Simulation summary

When a pair made of an O dopant on a N site and a N monovacancy (O_N–V_N) in beta-Si3N4 (charge -1, spin 1/2, on the N site with 3 Si at a mean 1.73 Å and the N site with 3 Si at a mean 1.74 Å, about Cs symmetry, nucleus: N with 3 Si at 1.72 to 1.90 Å, 1.9 Å from the atom with the most spin, mean of 2 alike) is calculated with r2SCAN on HSE06 geometries, the ¹⁴N nuclear quadrupole coupling constant is -2.24 MHz and the Voronoi atomic spin population ρ is 0.043 electrons.